Simulation summary

α-cristobalite SiO2(101) with a single-silanol surface concentration of 4.9 × 10¹⁴ cm⁻², reaction O-Sc(C5H5)2* + H2O → O-Sc(C5H5)(OH)* + CpH (co-reactant's ligand exchange; following O-H* + ScCp3 → O-Sc(C5H5)2* + CpH; the grafted Sc is bonded to one O and one OH of the surface), lateral cell size 1.63 nm²
functional: HSE06-D3(BJ)//r2SCAN+rVV10
remark: r2SCAN+rVV10 missed its lab check on barriers; the path ends above the lowest product, and the step's own rise may be far lower
overall energy barrier including desorption (largest rise from any state to a subsequent one): 1.37 eV

a-In–Ga–Zn–O with cation ratio In:Ga:Zn = 2:2:1, O atom (neighbours Ga at 1.87 Å (which has 4 O), Zn at 2.03 Å (4 O), In at 2.26 Å (6 O), In at 2.61 Å (6 O)), undefected host, quenched structure no. 8, broadening width 1 eV, energies corrected to reproduce the experimental peak in ZnO
functional: r2SCAN with a full core hole
remark: not checked against measurements; a learned potential made the glass
O K-edge XAS peak cross-section (1st of 2 peaks): 1.15 Mb
cross section at the 2nd of 2 maxima in the O K-edge NEXAFS: 0.90 Mb

Hf–N bond cleavage in HfF3-NHHf(OH)3 (a cluster model of an oxidized hafnium nitride surface) by HF2⁻ in aqueous solution, 1 M etchant, 3 more waters treated explicitly, bond from the metal to the incoming group forms first
functional: LC-ωPBE-D3(BJ)/SMD//B3LYP-D4
remark: this method missed its lab check; includes the metal's uptake of water; the metal may hold too few waters; forms with a further bridge, which can be much lower, were left out
reactant-complex free energy at 25 °C, referenced to the free reactants: -168.8 kJ mol⁻¹
ΔG‡(TS1) vs. separated reactants (Hf–F formation, 25 °C): -144.8 kJ mol⁻¹
G_rel of the 1st intermediate (intact bond, new metal-bound group other than H2O, T = 25 °C, referenced to separated reactants): -236.0 kJ mol⁻¹
G_rel of the second TS (H transfer and Hf–F bond formation, 25 °C, zero at the isolated reactants): -208.1 kJ mol⁻¹
ΔG(IM2) relative to isolated reactants (bond unbroken, new metal-bound group other than H₂O, T = 25 °C): -272.3 kJ mol⁻¹
G_rel of the 3rd TS (Hf-N bond-breaking step, T = 25 °C, zero at isolated reactants): -200.0 kJ mol⁻¹

m-zirconium(IV) oxide, O-site Se (SeO), charge -1, spin 1/2, on the O site with 3 Zr at a mean 2.09 Å, about C1 symmetry, nucleus: Zr with 7 O at 2.06 to 2.31 Å, 5.59 Å from the atom with the most spin
functional: HSE06
remark: hardly checked against measurements for such a metal; much of the isotropic part may be the PAW potential's error; the isotropic part is numerically unsure by about 3 MHz; the orbital term is left out, and may be large; the isotropic part lacks core polarization
a_iso(⁹¹Zr): -4.67 MHz

zirconium interstitial in amorphous Si3N4, charge state +2, E_F at midgap, averaged over the lowest-energy site of each cell
functional: HSE06 on r2SCAN geometries
remark: not checked against measurements; a learned potential made the glass; the guest binds to a flaw of the glass in some cells
solution energy with a gas-phase Zr atom as reference: -5.72 eV

Mo3Si [Pm-3n], Cr3Si-type structure, in shear on (001) along [110], other stresses relaxed
functional: r2SCAN
Cauchy shear stress τ under 1.4% shear deformation: 1.67 GPa
Cauchy shear stress τ under 3.5% shear deformation: 4.17 GPa
Cauchy shear stress τ under 7% shear deformation: 8.28 GPa
Cauchy shear stress τ under 10.5% shear deformation: 12.2 GPa
Cauchy shear stress τ under 14% shear deformation: 15.7 GPa
Cauchy shear stress τ under 17.5% shear deformation: 18.5 GPa

intermediate species formed as Ta(OH)2I3 and H2O undergo gas-phase protonolysis to Ta(OH)3I2 and HI, on the singlet surface, old H-O bond retained and new Ta-O bond formed, other reacting bonds absent
functional: ωB97X-D3(BJ)
scissile Ta–I bond distance: 4.32 angstrom
Ta-I MBO (bond broken on reaction): 0.05
scissile H–O bond distance: 1.06 angstrom
H-O MBO (bond broken on reaction): 0.70
Ta–O distance (bond formed in the reaction): 2.14 angstrom
Mayer bond order of the Ta–O bond formed in the reaction: 0.57

clean monoclinic HfO2(-111) surface, C atom (bonded to 3 F and C) of intact adsorbed CF3COOH, adsorbate coverage of 0.76 per nm²
functional: r2SCAN ΔSCF on r2SCAN+rVV10 geometries
remark: its lab check passed, but had no case like this; at best metastable, as a reacted form is lower; a bond of the surface opens
binding energy E_b of the carbon 1s level with respect to the vacuum level of the surface without adsorbates (calibrated to one measured line): 297.05 eV

reactant complex of the gas-phase protolysis Rh(Me-amd)(CO)2 + N2H4 → Rh(NH2NH)(CO)2 + HMe-amd, singlet; HMe-amd: N,N'-dimethylacetamidine, Me-amd: N,N'-dimethylacetamidinate
functional: ωB97X-D3(BJ)
H–N distance (bond formed in the reaction): 1.81 angstrom
Mayer bond order of the H–N bond formed in the reaction: 0.10

antipolar orthorhombic Pbca HfO2 with a scandium cation fraction of 6.25% and a compensating oxygen-vacancy concentration of 1.56% of O sites, in-plane cell vectors of the polar phase's (111) plane scaled by +2% biaxial strain, own orientation of lowest energy, one special quasi-random Hf30Sc2O63 cell
functional: HSE06 on r2SCAN+rVV10 geometries
remark: not checked against measurements
highest occupied state relative to that of the polar Pca2_1 film (anion alignment): -0.08 eV
conduction band minimum relative to that of the polar Pca21 film (aligned at the anions): -0.14 eV

perovskite compound GdScO3, biaxially strained (111) film, ε = -2%, space group P21/c
functional: LDA
remark: not checked against measurements
strain energy relative to the unstrained cell: 38.5 meV per formula unit
mean of the two in-plane principal stresses (tension taken as positive): -4.4 GPa

gaseous W(CO)4(PH3), name: tetracarbonyl(phosphine)tungsten
functional: G0W0@ωB97X-D3(BJ)//ωB97X-D3(BJ)
remark: not checked against measurements
ionisation energy of occupied level 7, counted from the highest, degenerate levels grouped: 14.5 eV
ionisation energy of occupied level 8, counted from the highest, degenerate levels grouped: 14.7 eV
ionisation energy of occupied level 9, counted from the highest, degenerate levels grouped: 15.0 eV
ionisation energy of occupied level 10, counted from the highest, degenerate levels grouped: 15.4 eV
ionisation energy of occupied level 11, counted from the highest, degenerate levels grouped: 15.6 eV
ionisation energy of occupied level 12, counted from the highest, degenerate levels grouped: 15.9 eV

diamond (space group Fd-3m) doped with 1.56 at.% substitutional indium on carbon sites (2.8×10²¹ atoms/cm³), non-SOC calculation, ordered array of neutral impurities, host at its undoped r2SCAN lattice constants
functional: HSE06 on r2SCAN geometries
remark: not checked against measurements
computed forbidden energy gap of the dopant-free host: 5.295 eV

Au (gold) [#225], (111) cleavage through a layer of substitutional Ni on Au sites, Ni in the uncleaved crystal, Ni areal density 3.39 nm⁻², i.e. 1 per 4 primitive 2D cells, uncharged cell, interlayer spacing 2.38 Å at the cut
functional: r2SCAN
Bader charge on Ni: 0.36 e
nearest Ni–Au separation: 2.803 angstrom
elongation along the sheet normal: -0.18 angstrom

Nb (columbium), Ta-vacancy pair (TaNb–VNb), in the most stable geometry along its diffusion pathway
functional: RPBE
remark: the same calculation in PBEsol missed its lab check
P_min, lowest principal value of the elastic dipole tensor P_ij (P > 0 for expansion): -7.9 eV
intermediate principal elastic dipole component (sign convention: positive = expansive): -7.7 eV
largest principal value of the elastic dipole tensor (positive for lattice expansion): -7.5 eV

TiSi2 (titanium disilicide) [#70], randomly distributed substitutional Ru on Ti sites, 9% of Ti sites, equivalent to 2.9 per 100 total lattice sites
functional: PBEsol
g(E_F), electronic density of states per atom at the Fermi level: 0.32 states/(eV atom)